Calculations on a surface Cu atom (bonded to 9 Cu, and to C and Co of the adsorbate; 0.1 Å above the adsorbate-free surface's top heavy atom; one of 5 alike) beside intact adsorbed dicobalt hexacarbonyl tert-butylacetylene on bare Cu(111) slab (coverage 0.67 per nm²) with r2SCAN+rVV10 (remark: partly dissociated, with a bond stretched by over 18%) yield a Cu-Cu bond length (min) of 2.48 Å, a length of the longest copper–copper bond of 2.59 Å, a d(Cu–C_ads) of 2.10 Å and a d(Cu–Co_ads) of 2.52 Å.